Calculated properties

Within DFT-r2SCAN, the recoil ejection of OH from the surface of chlorinated α-Al2O3(0001), with 5.1 terminal Cl and 5.1 bridging OH per nm² (whole OH group kicked along the outward surface normal, 3 O–Al bonds to the surface, group's O atom 2.63 Å below the topmost atom, 1.37 nm² cell, 0 K) is found to have a mean oxygen-aluminum bond length to the surface before the kick of 1.96 Å, an initial O-H bond length within the group of 0.98 Å, a net Bader (AIM) charge on the group in the pre-recoil state of -0.87 e, a pre-recoil Bader charge QB of the O that receives the kick of -1.55 e and a mean Bader charge on the bonded Al neighbors before the kick of 2.49 e.